non-crystalline InGaZnO4 formed by cooling at 3 kelvin per picosecond, In atom (with a share of the trapped electrons; neighbours O at 2.09, 2.18, 2.24 and 2.26 Å; nearest metal Zn at 2.82 Å; 4.88 Å from the defect) at interstitial H (charge -1; as a hydroxyl; nearest metals Ga at 2.4 Å, Ga at 2.5 Å, Zn at 2.5 Å, Ga at 2.8 Å and In at 2.8 Å); DFT (r2SCAN) (remark: a learned potential made the glass; the structure isn't a minimum in HSE06; metals trap two of the electrons, and in HSE06 such forms are almost never as stable as charge +1; includes a lasting rearrangement of the glass); Δn_s in the atomic sphere relative to the same atom without the defect: 0.07
Ga2O3 (amorphous), Ga atom (with a share of the trapped electrons; neighbours O at 1.90, 1.93, 2.05 and 2.19 Å; nearest metal Ga at 2.36 Å; 1.92 Å from the defect) at an O vacancy holding one H (charge -1; as H on metal; the missing O was bonded to 3 Ga; nearest metals Ga at 1.7 Å, Ga at 1.9 Å, Ga at 2.2 Å, Ga at 2.7 Å and Ga at 3.2 Å); DFT (r2SCAN) (remark: a learned potential made the glass; metals trap two of the electrons, and in HSE06 such forms are almost never as stable as charge +1); Δn_s in the atomic sphere relative to the same atom without the defect: 0.13
In-Ga-O in the amorphous phase (In:Ga at. ratio 3:1), Ga atom (with a share of the trapped electrons; neighbours O at 1.86, 1.88 and 1.89 Å; nearest metal In at 2.74 Å; 1.31 Å from the defect) at an O vacancy holding one H (charge -1; as H on metal; the missing O was bonded to 3 In and 1 Ga; nearest metals Ga at 1.3 Å, In at 1.7 Å, In at 2.6 Å, In at 2.6 Å and In at 3.7 Å); DFT (r2SCAN) (remark: a learned potential made the glass; metals trap two of the electrons, and in HSE06 such forms are almost never as stable as charge +1); Δn_s in the atomic sphere relative to the same atom without the defect: 0.06
amorphous In-Ga-Zn oxide (In:Ga:Zn = 5:1:3), In atom (with a share of the trapped electrons; neighbours O at 2.17, 2.21, 2.30, 2.34 and 2.39 Å; nearest metal Zn at 3.11 Å; 2.78 Å from the defect) at interstitial H (charge -1; as a hydroxyl; nearest metals Zn at 2.4 Å, In at 2.6 Å, In at 2.7 Å, In at 2.7 Å and In at 2.8 Å); DFT (r2SCAN) (remark: a learned potential made the glass; it may ionize in a larger cell; metals trap two of the electrons, and in HSE06 such forms are almost never as stable as charge +1); Δn_s in the atomic sphere relative to the same atom without the defect: 0.07